DFT results

| compound | symmetry | system | theory | remark | result |
|---|---|---|---|---|---|
| ferroelectric TaLiO3 | - | Pt substitutional on Li, in the growth that favours it most, with chemical potentials relative to the elements of 0 eV for Pt and -3.31 eV for Li | r2SCAN with HSE06 band edges | an unsure finite-size correction; not checked against measurements | formation energy at the VBM for charge state +6 -8.58 eV; formation energy at the VBM for charge state +5 -8.13 eV; formation energy at the VBM for charge state +4 -7.53 eV |
| Pb2ZrTiO6 | R3m | Au on Ti's site, in the growth that favours it most, with chemical potentials relative to the elements of 0 eV for Au and -8.05 eV for Ti | r2SCAN with HSE06 band edges | not checked against measurements | formation energy at the VBM for charge state +1 1.71 eV; formation energy at the VBM for charge state 0 3.17 eV; formation energy at the VBM for charge state -1 4.65 eV; formation energy at the VBM for charge state -2 6.48 eV; formation energy at the VBM for charge state -3 7.82 eV; E_form (EF at midgap) 2.00 eV |
| inverse spinel SnZn2O4 | No. 91 | Gd substitutional on Sn, in the growth that favours it most, with chemical potentials relative to the elements of -8.25 eV for Gd and -3.41 eV for Sn | r2SCAN with HSE06 band edges + a polaron self-interaction correction | the guest's 4f shell is frozen; not checked against measurements | formation energy at the VBM for charge state 0 3.36 eV |
| ceria (CeO2) | No. 225 | Ru substitutional on Ce, with the pure elements as reservoirs | HSE06 | a hybrid suits this metal reservoir poorly; not checked against measurements | formation energy at the VBM for charge state +4 5.22 eV; formation energy at the VBM for charge state +3 5.41 eV; formation energy at the VBM for charge state +2 6.26 eV; formation energy at the VBM for charge state +1 8.30 eV; formation energy at the VBM for charge state -1 12.92 eV; formation energy at the VBM for charge state -2 16.03 eV |
| ordered In0.25Al0.75As | No. 215 | C substitutional on Al, an ordered alloy, in the growth that favours it most, with chemical potentials relative to the elements of 0 eV for C and -1.25 eV for Al | r2SCAN with HSE06 band edges | not checked against measurements | formation energy at the VBM for charge state +1 3.36 eV; formation energy at the VBM for charge state 0 4.61 eV; formation energy at the VBM for charge state -1 6.19 eV; formation energy at the VBM for charge state -2 8.22 eV; E_form (EF at midgap) 4.44 eV |
| Al2MgO4 spinel | No. 227 | Hf substitutional on Mg, in the growth that favours it most, with chemical potentials relative to the elements of -0.85 eV for Hf and -0.96 eV for Mg | r2SCAN with HSE06 band edges | not checked against measurements | formation energy at the VBM for charge state -1 12.16 eV; formation energy at the VBM for charge state -2 19.63 eV |
| GaAl7N8 | Cm | C on N's site, an ordered alloy, on the 2a site with 3 Al + 1 Ga neighbours at a mean 1.91 Å, in the growth that favours it most, with chemical potentials relative to the elements of 0 eV for C and -1.3 eV for N | r2SCAN with HSE06 band edges + a polaron self-interaction correction | not checked against measurements | formation energy at the VBM for charge state 0 3.50 eV |
| hexagonal La2O3 | No. 164 | Cu substitutional on La, in the growth that favours it most, with chemical potentials relative to the elements of -0.62 eV for Cu and -7.53 eV for La | r2SCAN with HSE06 band edges | a lower state may be missing; an unsure finite-size correction; not checked against measurements | formation energy at the VBM for charge state -4 16.09 eV |
| FeSi-type RuSi | - | interstitial Pt, in the growth that favours it most, with chemical potentials relative to the elements of -0.5 eV for Pt | r2SCAN with HSE06 band edges | an unsure finite-size correction; a lower state may be missing; not checked against measurements | formation energy at the VBM for charge state +2 5.45 eV; formation energy at the VBM for charge state +1 5.37 eV; formation energy at the VBM for charge state 0 5.70 eV; formation energy at the VBM for charge state -1 6.17 eV; formation energy at the VBM for charge state -2 6.73 eV; E_form (EF at midgap) 5.70 eV |
| ferroelectric NbLiO3 | No. 161 | Ag substitutional on Li, in the growth that favours it most, with chemical potentials relative to the elements of 0 eV for Ag and -3.24 eV for Li | r2SCAN with HSE06 band edges | not checked against measurements | formation energy at the VBM for charge state +4 -5.40 eV; formation energy at the VBM for charge state +3 -4.20 eV; formation energy at the VBM for charge state +2 -2.86 eV; formation energy at the VBM for charge state +1 -1.01 eV; formation energy at the VBM for charge state 0 0.97 eV; E_form (EF at midgap) 0.97 eV |
| ordered Ga0.25Al0.75P | No. 215 | Re substitutional on Al, an ordered alloy, in the growth that favours it most, with chemical potentials relative to the elements of -0.13 eV for Re and -0.83 eV for Al | r2SCAN with HSE06 band edges | not checked against measurements | formation energy at the VBM for charge state +3 2.00 eV; formation energy at the VBM for charge state +2 1.33 eV; formation energy at the VBM for charge state +1 1.67 eV; formation energy at the VBM for charge state 0 2.61 eV; formation energy at the VBM for charge state -1 4.76 eV; formation energy at the VBM for charge state -2 7.52 eV |
| sphalerite (ZnS) | - | interstitial Mo, in the growth that favours it most, with chemical potentials relative to the elements of 0 eV for Mo | r2SCAN with HSE06 band edges | a lower state may be missing; not checked against measurements | formation energy at the VBM for charge state +2 1.07 eV; formation energy at the VBM for charge state +1 2.70 eV; formation energy at the VBM for charge state 0 5.20 eV; formation energy at the VBM for charge state -1 9.23 eV; E_form (EF at midgap) 4.39 eV |